First-principles data

At the RPBE on rescaled r2SCAN geometries level, Ar trapped at a vacancy of Hf in cubic hafnium(III) nitride (Fm-3m, cubic) (remark: not checked against measurements; the small cell strains the interstitial, raising its energy) shows a base-10 logarithm of the number of vacancies per host atom needed to bind half of the argon atoms at 100 °C of -101.7, a base-10 logarithm of the number of vacancies per host atom needed to bind half of the argon atoms at 400 °C of -56.2 and a base-10 logarithm of the number of vacancies per host atom needed to bind half of the argon atoms at 800 °C of -35.1.
According to LAK on r2SCAN geometries, the metal with the most spin at an O vacancy holding one H (charge 0; with one electron trapped on metals) in amorphous oxide with a metal composition of In:Ga:Zn = 1:4:1 (remark: not checked against measurements; a learned potential made the glass; the isotropic part lacks core polarization; such forms are almost never the stable ones; most sites may ionize in a larger cell; some sites aren't minima in HSE06) has a ¹¹⁵In A_iso, averaged over the 4 sites where that atom is In of 6353 MHz, an isotropic ¹¹⁵In HFCC (minimum over 4 sites with In as that atom) of 5092 MHz, a maximum isotropic ¹¹⁵In hyperfine coupling constant among 4 sites where that atom is In of 7672 MHz and a site-to-site 1σ variation in the isotropic hyperfine coupling of ¹¹⁵In over the 4 sites where that is In of 1076 MHz.
At the r2SCAN ΔSCF on r2SCAN+rVV10 geometries level, a surface Hf atom (bonded to 4 O and 2 F, and to F of the adsorbate; 3.2 Å below the adsorbate-free surface's top heavy atom) beside intact adsorbed SiF4 on a-HfO2 (6.7 F/nm²) (surface concentration Γ = 0.84 nm⁻²) (remark: its lab check passed, but had no case like this; one small patch, and a learned potential made the glass; the surface is metastable, as it has a lower form; a bond of the surface opens; less sure for a transition metal in a compound) shows a Hf 4f7/2 CLS relative to the substrate component of 1.01 eV, a ΔBE_initial(Hf 4f7/2) vs. substrate peak of 0.78 eV and a screening component of the substrate-referenced hafnium 4f7/2 binding-energy shift of 0.23 eV.
At the RPBE//rev-vdW-DF2 level, Rh(CH2CHCH2)(CO)2(ads) → Rh(CH2CCH2)(CO)2(ads) + H(ads) on Si-terminated RhSi(011), MnP structure with axes b < a < c, at an Cl precoverage of 7.6 nm⁻² (periodic surface cell of 1.58 square nanometres) (remark: the layer rearranges into a higher form than its reference, and a lower one may exist; the barrier may be too low, as DFT didn't follow the whole path) shows a TS energy vs. gas-phase reactant of 2.78 eV and a change in transition-state energy from the clean surface, with both energies relative to the gas of 2.10 eV.
According to hybrid DFT (HSE06), interstitial K diffusion in bixbyite scandium(III) oxide (path: the lowest for long-range travel, charge +1) (remark: not checked against measurements) has a diffusion energy barrier of 1.89 eV.
According to PW6B95-D3(BJ)//ωB97X-D3(BJ) (ωB97X-V for some structures), the reactant complex of the gas-phase ligand exchange WH3(O)F + BH3 → WH4(O) + BH2F (singlet) (remark: not checked against measurements) has an enthalpy relative to the separated reactants at 298 K of -132.4 kJ/mol.
At the DFT (r2SCAN) level, Sb on Hf's site in HfZrO4 (Pc) (net spin 1 μB at charge -2 and 0 μB at charge -3, in a metastable form at charge -2) (remark: one charge is never the lowest (negative U); the same atoms are lower as another defect) shows a ΔQ (-2/-3) of 4.87 amu^½ Å and a max. atomic displacement, -2/-3 of 0.44 Å.
According to rev-vdW-DF2, O adsorbed on Si-terminated IrSi(011) (axes b < a < c, the most weakly bound atom of an adsorbed layer of 10.2 O atoms/nm² (8 per cell), with the others left on the surface, most stable site) (remark: the layer reconstructs the surface, and other reconstructions may be lower) has a magnitude of the largest host-atom displacement from all O in the simulation cell of 3.02 Å and a lattice distortion energy of the host per cell, induced by all O atoms together of 10.38 eV.
According to DFT (r2SCAN), diffusion of S along the Σ3 (112) symmetric tilt grain boundary with a [1-10] tilt axis in bcc Mo (remark: this method missed its lab check) has a total activation energy for diffusion along [1-10] of 2.30 eV, a total activation energy for diffusion along [11-1] of 2.38 eV, an activation energy in the easiest direction minus the bulk value of -0.59 eV and a segregation-corrected activation energy difference, Qgb + E_seg − Q_bulk (easiest direction) of -1.26 eV.
At the RPBE at r2SCAN's lattice level, Al on Ge's site next to Si on Ge's site in α-quartz GeO2 (P3121) (charge -1, C1 symmetry, local vibrational mode: the 2nd highest of 11, mostly of atoms other than the defect's Si and Al) (remark: its lab check passed, but had no case like this; may lie within the host's longitudinal optical band) shows a harmonic vibrational frequency of 957 cm-1.
According to r2SCAN+rVV10, initially bare TiN(100), after adsorbing 5.6 I per nm² (0.71 nm² cell) (remark: from a provisional projection) has a ⟨ICOHP⟩ of I–Ti bonds, added I bound to 1 Ti of -3.64 eV and a mean ICOBI per I–Ti bond, added I with 1 Ti neighbours of 0.93.
According to r2SCAN + transition-state theory with a kT/h prefactor, a Si_3≡C• defect near the interface of SiO2 on the polar faces of 4H-SiC (0.8 Å into the 4H-SiC from interface 2, the C face, (000-1), of 4H-SiC against SiO2, total charge 0, reaction: C-H + NH3 → C-NH2 + H2) (remark: one path at one site in one model; not checked against measurements) has a common logarithm of the forward rate coefficient in s⁻¹, with zero-point correction, at 125 °C of -46.7, a common logarithm of the forward rate coefficient in s⁻¹, with zero-point correction, at 400 °C of -22.1, a log10 of the reverse-reaction rate per second with zero-point vibrational energy correction, 125 °C of -28.5 and a log10 of the reverse-reaction rate per second with zero-point vibrational energy correction, 400 °C of -11.3.
At the HSE06 on r2SCAN geometries level, an O atom (bonded to 3 Ga; 2.45 Å from the defect) at an O vacancy with two H 4.0 and 5.8 Å away (charge +2; as one H on metal and a hydroxyl; the missing O was bonded to 3 Ga; the metals nearest to the vacant site are Ga at 2.1 Å, Ga at 2.2 Å, Ga at 2.6 Å, Ga at 2.8 Å and Ga at 3.0 Å) in amorphous In-Ga-O with In:Ga = 1:5 (remark: such values missed their lab check; a learned potential made the glass; includes a lasting rearrangement of the glass) shows a ¹⁷O quadrupolar coupling constant C_Q of 5.73 MHz.
At the DFT (r2SCAN) level, an O atom (bonded to 2 In and 1 Zn; 2.95 Å from the defect) at an O vacancy (charge +2; the missing O was bonded to 2 In and 1 Zn; nearest metals Zn at 2.3 Å, In at 2.3 Å, In at 2.8 Å, In at 3.1 Å and In at 3.2 Å) in amorphous oxide with a metal composition of In:Ga:Zn = 2:1:3 (remark: such values missed their lab check; a learned potential made the glass) shows a ¹⁷O quadrupolar coupling constant C_Q of 4.35 MHz and a η (EFG) of 0.69.
According to collision theory for hard spheres 5 Å across, the oxidative addition of PH3 to Rh(acac)(CO) to form RhH(acac)(PH2)(CO) in the gas phase (acac: acetylacetonate) (remark: not checked against measurements; no saddle was found, and the real rate may be far lower; may be far slower at low pressure) has an upper bound on log10(k∞/cm³ molecule⁻¹ s⁻¹) at 100 °C of -9.4, an upper bound on log10(k∞/cm³ molecule⁻¹ s⁻¹) at 200 °C of -9.3, an upper bound on log10(k∞/cm³ molecule⁻¹ s⁻¹) at 300 °C of -9.3 and an upper bound on log10(k∞/cm³ molecule⁻¹ s⁻¹) at 400 °C of -9.3.
According to r2SCAN + T-matrix and Boltzmann transport, an Ir substitutional in diamond-cubic germanium (charge state -1, free-carrier scattering neglected, defect concentration 1 × 10²⁰ cm⁻³, T = 300 K, RTA) (remark: this method missed its lab check on dopants that give free carriers; rough, as its electronic state depends on the k-points) has a phonon frequency at 50% cumulative lattice thermal conductivity of 2.4 THz and a phonon mean free path (MFP) at which cumulative κ reaches 50% of the total of 56 nm.
According to TASK, interstitial Si near the interface of HfO2/SiO2 on Si(001) (2.6 Å into the amorphous SiO2 from interface 1, the upper (001) face of Si against SiO2, bonded to 2 O at charge +2, bonded to 1 O + 2 Si at charge -2) (remark: one site in one model; includes a wider rearrangement of the stack; the defect moves or rebonds away from this site; not converged with the cell's size; the same calculation in HSE06 missed its lab check) has a (-1/-2) charge transition level above the Si VBM of 0.41 eV.
According to DD-PBE0 on HSE06 geometries, the complex formed by a C substitutional on O and a Be substitutional on Ga in beta-gallia (C2/m, monoclinic) (charge 0, spin 1/2, on the Ga site with 4 O at a mean 1.84 Å and the O site with 3 Ga at a mean 1.87 Å, about C1 symmetry, nucleus: Ga with 4 O at 1.83 to 1.87 Å, 4.75 Å from the atom with the most spin) (remark: this charge is never the stable one; the isotropic part lacks core polarization) has an isotropic hyperfine parameter a(⁶⁹Ga) of 21.1 MHz and a dipolar hyperfine coupling T(⁶⁹Ga) (A∥ = A_iso + 2T) of 1.30 MHz.
According to LAK on r2SCAN geometries, an O atom (neighbours Zn at 1.92 Å (which has 4 O), Zn at 2.00 Å (5 O), In at 2.02 Å (4 O); 2.41 Å from the defect) at an O vacancy with one H 2.9 Å away (charge -1; as H on metal; the missing O was bonded to 1 Ga and 2 Zn; the metals nearest to the vacant site are Ga at 1.5 Å, Zn at 1.7 Å, Zn at 1.8 Å, Zn at 2.7 Å and Ga at 3.3 Å) in amorphous oxide with a metal composition of In:Ga:Zn = 1:3:6 (remark: such values missed their lab check; a learned potential made the glass; metals trap two of the electrons, and in HSE06 such forms are almost never as stable as charge +1) has a ¹⁷O quadrupolar coupling constant C_Q of -4.69 MHz and a η (EFG) of 0.78.
At the PBEsol on HSE06 geometries level, the complex formed by a Zn substitutional on In and a N substitutional on O in bixbyite indium sesquioxide (Ia-3, cubic) (charge -1, spin 1/2, on the In site with 6 O at a mean 2.19 Å, about C1 symmetry, nucleus: N with 3 In at 2.11 to 2.16 Å, part of the defect and with the most spin) shows a ¹⁴N Fermi contact hyperfine constant of 22.1 MHz, a ¹⁴N anisotropic hyperfine constant b (A∥ = a + 2b) of 34.9 MHz, a CQ(¹⁴N) of 4.24 MHz and a N↑ − N↓ in the atom's Voronoi cell of 0.804 electrons.
According to RPBE + transition-state theory with a kT/h prefactor, a Si dangling bond (backed by one Ge, one O and one Si) near the interface of HfO2/SiO2 on Si0.5Ge0.5(001) strained to Si (0.7 Å into the Si0.5Ge0.5 from interface 1, the upper (001) face of Si0.5Ge0.5 against SiO2, total charge 0, reaction: Si-H → bare Si + H in a nearby bond) (remark: one path at one site in one model; the same calculation in HSE06 missed its lab check) has a common logarithm of the forward rate coefficient in s⁻¹, with zero-point correction, at 125 °C of -22.9, a common logarithm of the forward rate coefficient in s⁻¹, with zero-point correction, at 400 °C of -8.1, a log10 of the reverse-reaction rate per second with zero-point vibrational energy correction, 125 °C of 3.9 and a log10 of the reverse-reaction rate per second with zero-point vibrational energy correction, 400 °C of 7.8.
According to DFT (r2SCAN), an In atom (bonded to 5 O; 3.27 Å from the defect) at interstitial H (charge -1; as a hydroxyl; nearest metals In at 2.3 Å, Zn at 2.5 Å, In at 2.5 Å, In at 2.7 Å and Zn at 3.0 Å) in amorphous In-Ga-Zn oxide (In:Ga:Zn = 5:1:3) (remark: not checked against measurements; a learned potential made the glass; metals trap two of the electrons, and in HSE06 such forms are almost never as stable as charge +1; includes a lasting rearrangement of the glass; without the cell's charged background, about 0.2 eV higher per unit of positive charge; with the core hole its sign may differ) has an initial-state chemical shift of the In 1s binding energy from its mean in the defect-free film of 0.00 eV and an initial-state In 1s core-level binding energy shift relative to the same atom in the defect-free structure of 0.04 eV.
According to PBEsol on HSE06 geometries, a Zr substitutional on Ga in 3C-gallium monophosphide (charge -1, spin 1, about Td symmetry, nucleus: Ga with 4 P at 2.33 to 2.37 Å, 3.91 Å from the atom with the most spin, mean of 12 alike) (remark: a mean over unlike nuclei or directions; the isotropic part lacks core polarization) has an isotropic hyperfine parameter a(⁶⁹Ga) of 121 MHz and a dipolar hyperfine coupling T(⁶⁹Ga) (A∥ = A_iso + 2T) of 1.42 MHz.
According to DFT (r2SCAN), an O atom (bonded to 2 Ga and 1 Zn; 3.09 Å from the defect) at an O vacancy (charge 0; the missing O was bonded to 2 Ga and 1 Zn; nearest metals Ga at 1.4 Å, Ga at 1.7 Å, Zn at 2.3 Å, Ga at 3.1 Å and Ga at 3.1 Å) in amorphous Ga-Zn-O with Ga:Zn = 2:1 (remark: such values missed their lab check; a learned potential made the glass) has a ¹⁷O quadrupolar coupling constant C_Q of 5.36 MHz and a η (EFG) of 0.47.
According to PBEsol on HSE06 geometries, the complex formed by a vanadium substitutional on Si and a C antisite on the Si site in 4H-carborundum (4H polytype, charge 0, spin 1/2, on the quasi-cubic site of Si and the quasi-cubic site of Si, about C1 symmetry, nucleus: Si with 4 C at 1.86 to 1.89 Å, 3.13 Å from the atom with the most spin) has a N↑ − N↓ in the atom's Voronoi cell of 0.009 electrons.
At the hybrid DFT (HSE06) level, an Er substitutional on Hf in 1T-hafnium(IV) sulfide (P-3m1, trigonal) (chemical potentials referenced to the elemental phases) (remark: a hybrid suits this metal reservoir poorly; the guest's 4f shell is frozen; not checked against measurements) shows a defect formation energy with EF halfway between the VBM and CBM of 0.12 eV, a lowest-formation-energy charge state at midgap of -1 e and a charge-state -1 formation energy (EF at the VB maximum) of 1.05 eV.
At the DD-r2SCAN + one-dimensional multiphonon theory with HSE06 coupling level, an Ir substitutional on Si in zinc-blende Si0.5Ge0.5 (F-43m, cubic) (alloy with ordered site occupancy, spin-only moment 0 μ_B at charge state +1, 1 μ_B at charge state 0) (remark: other routes probably dominate; such values missed their lab check badly, and real capture can be far faster) shows a direct multiphonon hole capture cross-section at 300 K, charge state 0 of 2.1e-20 cm².
At the detailed balance with unit sticking on RPBE//rev-vdW-DF2 level, SiH3OCH3 on Si-terminated HfSi(210) (b < c < a setting) (remark: the same calculation in rev-vdW-DF2 missed its lab check on binding energies) shows a log10(k_des/s⁻¹) at 200 °C of 10.3, a log10(k_des/s⁻¹) at 300 °C of 11.5 and a log10(k_des/s⁻¹) at 400 °C of 12.4.
According to r2SCAN+rVV10, initially bare Rh(111), after adsorbing 16.1 O per nm² (0.75 nm² cell) (remark: from a provisional projection; r2SCAN+rVV10's magnetism here may be an artefact) has a ⟨ICOHP⟩ of the O–Rh bonds of an fcc-site O adatom bonded to 3 Rh of -3.45 eV and an average O-Rh bond order (ICOBI) for added O at an fcc hollow site bonded to 3 Rh of 0.47.
According to r2SCAN+rVV10, the reaction Ta-N + H2S → Ta-SH + H-N of one molecule with one Ta-N bond in a-Ta3N5 (product side, one reacting bond of 2.06 Å picked for a low-energy TS, attacked Ta centre bearing 6 N, departing N bearing 3 Ta at 100° and 144° to the reacting bond) (remark: a learned potential made the glass; other bonds change too; the molecule falls apart with no barrier; the search may have missed a lower form) has a net Bader charge of the tantalum atom under attack of 2.57 e, a Bader charge on the leaving N atom of -1.53 e, a Bader charge q of the S from the incoming molecule of -0.53 e and a Bader charge of the transferred hydrogen of 0.41 e.
According to DFT (r2SCAN), substitutional Ta on Ti sites at the (113) twin boundary of C54-TiSi2 (lowest-energy configuration, one solute atom per 0.72 nm² of boundary, a the shortest and c the longest lattice vector) has a nearest Si neighbor distance of the Ta solute of 2.50 Å, a nearest Ti neighbor distance of the Ta solute of 3.15 Å, a Ta solute charge from Bader analysis of 0.86 e and a Voronoi polyhedral volume of the Ta solute atom of 14.4 Å3.
According to r2SCAN-D4//rev-vdW-DF2, solid Re(Et)O3 (crystal of discrete molecules packed in P21/c, 4 f.u. in the primitive cell) (remark: the same calculation in rev-vdW-DF2 missed its lab check on differences between like compounds) has an E_sub (no ZPE or thermal corrections) of 74.7 kJ/mol, a heat of sublimation at 298 K of 70.4 kJ/mol and a D4 dispersion correction to the static sublimation energy of 32.3 kJ/mol.